{"formula": "cubic Laves phase LaAl2", "sg": "Fd-3m", "expt.": "bulk modulus 69 GPa", "xc": "DFT (r2SCAN)", "bulk modulus [GPa]": 70}
{"formula": "RaZn7Sc16O32", "sg": "P-43m", "case": "compare: mixture", "xc": "RPBE against the same mixture relaxed again", "energy in RPBE above the mixture of its competing phases [meV per atom]": 44}